{"formula": "CH3C(CH2)NCCH3(ads) → CH3CNC(CH2)CH2(ads) + H(ads) on Al-terminated θ-phase CuAl2(001)", "xc": "rev-vdW-DF2", "r(C···H) of the scissile bond in the transition structure [Å]": 1.79, "magnitude of the TS imaginary frequency with the slab atoms held fixed [1/cm]": 840, "net Bader charge on the adsorbate in the activated complex [e]": -2.93, "zero-point vibrational energy correction to the forward reaction barrier [eV]": -0.20}
{"formula": "*CH2CCHCH + *O → *CHCHCCH + *OH on Ru(10-15)", "xc": "rev-vdW-DF2", "r(C···H) of the scissile bond in the transition structure [Å]": 1.37, "TS H···O distance (bond formation) [Å]": 1.33, "magnitude of the TS imaginary frequency with the slab atoms held fixed [1/cm]": 1472, "net Bader charge on the adsorbate in the activated complex [e]": -1.46, "zero-point vibrational energy correction to the forward reaction barrier [eV]": -0.16}
{"formula": "*CH2CCHC + *O → *CHCCHC + *OH on Ir(111)", "xc": "rev-vdW-DF2", "remark": "a much lower path may exist", "r(C···H) of the scissile bond in the transition structure [Å]": 1.35, "TS H···O distance (bond formation) [Å]": 1.22, "magnitude of the TS imaginary frequency with the slab atoms held fixed [1/cm]": 1310, "net Bader charge on the adsorbate in the activated complex [e]": -1.07, "zero-point vibrational energy correction to the forward reaction barrier [eV]": -0.17}
{"formula": "Mo(C2H5)Br3* → Mo(C2H4)Br3* + H* on Mo(110)", "xc": "rev-vdW-DF2", "r(C···H) of the scissile bond in the transition structure [Å]": 1.51, "magnitude of the TS imaginary frequency with the slab atoms held fixed [1/cm]": 1003, "net Bader charge on the adsorbate in the activated complex [e]": -1.72, "zero-point vibrational energy correction to the forward reaction barrier [eV]": -0.17}
{"formula": "the reaction Ni(Cp)* → Ni(cyclo[CCHCHCHCH])* + H* on Si-terminated NiSi2(111)", "xc": "rev-vdW-DF2", "r(C···H) of the scissile bond in the transition structure [Å]": 1.73, "magnitude of the TS imaginary frequency with the slab atoms held fixed [1/cm]": 1088, "net Bader charge on the adsorbate in the activated complex [e]": -1.12, "zero-point vibrational energy correction to the forward reaction barrier [eV]": -0.20}
{"formula": "reaction Cu(cod)* + O* → Cu(cyclo[CH2CH2CHCHCH2CHCHCH])* + OH* on Cu(111)", "case": "cod: 1,5-cyclooctadiene", "xc": "rev-vdW-DF2", "r(C···H) of the scissile bond in the transition structure [Å]": 1.44, "TS H···O distance (bond formation) [Å]": 1.19, "magnitude of the TS imaginary frequency with the slab atoms held fixed [1/cm]": 1273, "net Bader charge on the adsorbate in the activated complex [e]": -0.50, "zero-point vibrational energy correction to the forward reaction barrier [eV]": -0.18}
{"formula": "CH3CHOH* → CH3COH* + H* on Rh(111)", "xc": "rev-vdW-DF2", "r(C···H) of the scissile bond in the transition structure [Å]": 1.49, "magnitude of the TS imaginary frequency with the slab atoms held fixed [1/cm]": 682, "net Bader charge on the adsorbate in the activated complex [e]": -0.11, "zero-point vibrational energy correction to the forward reaction barrier [eV]": -0.15}
{"formula": "the reaction CH2CNHCH2* → CH2CNHCH* + H* on Co(0001)", "xc": "rev-vdW-DF2", "r(C···H) of the scissile bond in the transition structure [Å]": 1.63, "magnitude of the TS imaginary frequency with the slab atoms held fixed [1/cm]": 811, "net Bader charge on the adsorbate in the activated complex [e]": -0.74, "zero-point vibrational energy correction to the forward reaction barrier [eV]": -0.13}
{"formula": "the reaction CHCHCHCHC* → CCHCHCHC* + H* on Si-terminated hexagonal MoSi2(10-11)", "xc": "rev-vdW-DF2", "r(C···H) of the scissile bond in the transition structure [Å]": 1.65, "magnitude of the TS imaginary frequency with the slab atoms held fixed [1/cm]": 1337, "net Bader charge on the adsorbate in the activated complex [e]": -2.99, "zero-point vibrational energy correction to the forward reaction barrier [eV]": -0.20}
{"formula": "the reaction Mo((CH3)3CN)2(N(CH3)2)2* → Mo((CH3)3CN)2(CH3NCH2)(N(CH3)2)* + H* on Mo/N-terminated β-Mo2N(001)", "xc": "rev-vdW-DF2", "remark": "the program warned about an electronic state", "r(C···H) of the scissile bond in the transition structure [Å]": 1.64, "magnitude of the TS imaginary frequency with the slab atoms held fixed [1/cm]": 982, "net Bader charge on the adsorbate in the activated complex [e]": -1.67, "zero-point vibrational energy correction to the forward reaction barrier [eV]": -0.17}
{"formula": "surface reaction cyclo[CH2CH2CH2CHCH](ads) → cyclo[CH2CH2CHCHCH](ads) + H(ads) on W(110)", "xc": "rev-vdW-DF2", "r(C···H) of the scissile bond in the transition structure [Å]": 1.53, "magnitude of the TS imaginary frequency with the slab atoms held fixed [1/cm]": 941, "net Bader charge on the adsorbate in the activated complex [e]": -0.94, "zero-point vibrational energy correction to the forward reaction barrier [eV]": -0.16}
{"formula": "CNC(CH3)NC* → CNC(CH2)NC* + H* on Co/Si-terminated CoSi(100)", "xc": "rev-vdW-DF2", "r(C···H) of the scissile bond in the transition structure [Å]": 1.56, "magnitude of the TS imaginary frequency with the slab atoms held fixed [1/cm]": 686, "net Bader charge on the adsorbate in the activated complex [e]": -0.73, "zero-point vibrational energy correction to the forward reaction barrier [eV]": -0.15}
{"formula": "cyclo[CH2CH2CHCHCH]* decomposition to adsorbed cyclopentadiene and adsorbed atomic hydrogen on Si-terminated NbSi2(10-12)", "xc": "rev-vdW-DF2", "remark": "the surface itself rearranges; the barrier may be far too high, as the path may not begin at the reactant's lowest pose", "r(C···H) of the scissile bond in the transition structure [Å]": 1.73, "magnitude of the TS imaginary frequency with the slab atoms held fixed [1/cm]": 616, "net Bader charge on the adsorbate in the activated complex [e]": -0.85, "zero-point vibrational energy correction to the forward reaction barrier [eV]": -0.18}
{"formula": "dissociation of adsorbed cyclo[CCHCHCHCH] into cyclo[CCCHCHCH]* and H* on Al/Co-terminated CoAl(110)", "xc": "rev-vdW-DF2", "r(C···H) of the scissile bond in the transition structure [Å]": 1.50, "magnitude of the TS imaginary frequency with the slab atoms held fixed [1/cm]": 741, "net Bader charge on the adsorbate in the activated complex [e]": -1.46, "zero-point vibrational energy correction to the forward reaction barrier [eV]": -0.14}
{"formula": "CH3CH(ads) → CH3C(ads) + H(ads) on HfSi(210) (Si termination, b < c < a setting)", "xc": "rev-vdW-DF2", "r(C···H) of the scissile bond in the transition structure [Å]": 1.70, "magnitude of the TS imaginary frequency with the slab atoms held fixed [1/cm]": 1015, "net Bader charge on the adsorbate in the activated complex [e]": -1.47, "zero-point vibrational energy correction to the forward reaction barrier [eV]": -0.15}
{"formula": "the reaction CH3N(C)CH2CN(CH3)CH3* → CH3N(C)CH2CN(CH2)CH3* + H* on Ni(111)", "xc": "rev-vdW-DF2", "r(C···H) of the scissile bond in the transition structure [Å]": 1.47, "magnitude of the TS imaginary frequency with the slab atoms held fixed [1/cm]": 945, "net Bader charge on the adsorbate in the activated complex [e]": -0.59, "zero-point vibrational energy correction to the forward reaction barrier [eV]": -0.18}
{"formula": "the reaction Ta(C2H5)I4* → Ta(C2H4)I4* + H* on Al-terminated Al3Ta(110)", "xc": "rev-vdW-DF2", "r(C···H) of the scissile bond in the transition structure [Å]": 1.53, "magnitude of the TS imaginary frequency with the slab atoms held fixed [1/cm]": 1390, "net Bader charge on the adsorbate in the activated complex [e]": -2.70, "zero-point vibrational energy correction to the forward reaction barrier [eV]": -0.17}
{"formula": "reaction Ni(Me-amd)2* → Ni(CH3NC(CH3)NCH2)(Me-amd)* + H* on Ni/Si-terminated NiSi(111)", "case": "Me-amd: N,N'-dimethylacetamidinate", "xc": "rev-vdW-DF2", "r(C···H) of the scissile bond in the transition structure [Å]": 1.92, "magnitude of the TS imaginary frequency with the slab atoms held fixed [1/cm]": 435, "net Bader charge on the adsorbate in the activated complex [e]": -1.60, "zero-point vibrational energy correction to the forward reaction barrier [eV]": -0.15}
{"formula": "*CH2CH → *C2H2 + *H on TaSi2(10-12) (Si-terminated)", "xc": "rev-vdW-DF2", "r(C···H) of the scissile bond in the transition structure [Å]": 1.47, "magnitude of the TS imaginary frequency with the slab atoms held fixed [1/cm]": 696, "net Bader charge on the adsorbate in the activated complex [e]": -1.70, "zero-point vibrational energy correction to the forward reaction barrier [eV]": -0.13}
{"formula": "dissociation of adsorbed cyclo[CCCH2CCHCHCHCH] into cyclo[CCCH2CCCHCHCH]* and H* on Al/Ir-terminated IrAl(110)", "xc": "rev-vdW-DF2", "r(C···H) of the scissile bond in the transition structure [Å]": 1.55, "magnitude of the TS imaginary frequency with the slab atoms held fixed [1/cm]": 858, "net Bader charge on the adsorbate in the activated complex [e]": -1.03, "zero-point vibrational energy correction to the forward reaction barrier [eV]": -0.16}
{"formula": "CH3CHCH* → CH3CCH* + H* on N/Ti-terminated TiN(100)", "xc": "rev-vdW-DF2", "r(C···H) of the scissile bond in the transition structure [Å]": 1.53, "magnitude of the TS imaginary frequency with the slab atoms held fixed [1/cm]": 768, "net Bader charge on the adsorbate in the activated complex [e]": -0.56, "zero-point vibrational energy correction to the forward reaction barrier [eV]": -0.15}
{"formula": "dissociation step *cyclo[CH2CH2CHCHCH] → *CpH + *H on the (110) surface of NiAl (Al/Ni-terminated)", "xc": "rev-vdW-DF2", "r(C···H) of the scissile bond in the transition structure [Å]": 1.64, "magnitude of the TS imaginary frequency with the slab atoms held fixed [1/cm]": 571, "net Bader charge on the adsorbate in the activated complex [e]": -0.37, "zero-point vibrational energy correction to the forward reaction barrier [eV]": -0.16}
{"formula": "CH3NCH2* → CH3NCH* + H* on Si/Ti-terminated Ti5Si3(0001)", "xc": "rev-vdW-DF2", "remark": "the program warned about an electronic state", "r(C···H) of the scissile bond in the transition structure [Å]": 1.68, "magnitude of the TS imaginary frequency with the slab atoms held fixed [1/cm]": 784, "net Bader charge on the adsorbate in the activated complex [e]": -1.51, "zero-point vibrational energy correction to the forward reaction barrier [eV]": -0.12}